When (CH3)3CNH2* dissociation to CH3C(CH2)(CH3)NH2* + H* on CH2CHCH2/Mo(110) with 2.7 CH2CHCH2 species/nm² (supercell area of 1.12 nm²) is calculated with rev-vdW-DF2, the transition-state C–H bond length for the bond being broken is 1.50 Å, the magnitude of the imaginary vibrational wavenumber at the saddle point, slab kept rigid is 1143 1/cm, the transition-state net Bader charge of the adsorbate is -0.37 e and the zero-point vibrational energy correction to the forward reaction barrier is -0.16 eV. When the reaction Ir(C2H4)2(Cp)* → Ir(cyclo[CCHCHCHCH])(C2H4)2* + H* on Ir(111) precovered with 5.6 NH per nm² (supercell area of 1.61 nm²) is calculated with rev-vdW-DF2 (remark: counts from the reactant's rearranged layer; the search may have missed a lower arrangement of the layer), the transition-state C–H bond length for the bond being broken is 1.47 Å, the magnitude of the imaginary vibrational wavenumber at the saddle point, slab kept rigid is 705 1/cm, the transition-state net Bader charge of the adsorbate is -0.09 e and the zero-point vibrational energy correction to the forward reaction barrier is -0.18 eV. We ran rev-vdW-DF2 on the elementary step CH3OH* → CH2OH* + H* on Rh(211) precovered with 1.7 cyclopentadienyl groups per nm² (supercell area of 1.78 nm²) (remark: the search may have missed a lower arrangement of the layer) and found that its transition-state C–H bond length for the bond being broken is 1.43 Å, its magnitude of the imaginary vibrational wavenumber at the saddle point, slab kept rigid is 783 1/cm, its transition-state net Bader charge of the adsorbate is -0.04 e and its zero-point vibrational energy correction to the forward reaction barrier is -0.17 eV.